First-principles data

| Compound | Case | Functional | Remark | Energy relative to the separated atoms at R = 0.25 Å [eV] | Energy relative to the separated atoms at R = 0.3 Å [eV] | Energy relative to the separated atoms at R = 0.35 Å [eV] | Energy relative to the separated atoms at R = 0.4 Å [eV] | Energy relative to the separated atoms at R = 0.45 Å [eV] | Energy relative to the separated atoms at R = 0.5 Å [eV] |
|---|---|---|---|---|---|---|---|---|---|
| an isolated pair of neutral S and Re atoms | lowest electronic state found, relative to the separate atoms | scalar-relativistic PBE0 | not checked against measurements | 11043.6 | 7037.9 | 4709.7 | 3264.0 | 2304.1 | 1654.5 |